orthorhombic ZnBa$_{2}$AsP (space group Ima2) by r2SCAN => electron effective mass 0.49 electron masses
orthorhombic Ag$_{2}$SiS$_{3}$ (space group Cmc2$_{1}$) by HSE06 => electron effective mass 0.24 electron masses
Li4HgP2 (space group R-3m) by GAM => electron effective mass 0.52 electron masses
tetragonal BiCs$_{2}$OF$_{5}$ (space group I4mm) by LDA => electron effective mass 1.05 electron masses
HfSn2GeO8 (space group Cmm2) by PBEsol => electron effective mass 0.27 electron masses
rhombohedral GeSbSe$_{3}$ (space group R$\bar{3}$) by HSE06+D3(BJ) => electron effective mass 0.11 electron masses
monoclinic Zn$_{2}$Pb$_{4}$Se$_{3}$Te$_{3}$ (space group Cm) by AM05 => electron effective mass 0.52 electron masses
cubic SnIrScMg (space group F$\bar{4}$3m) by PBEsol => electron effective mass 0.29 electron masses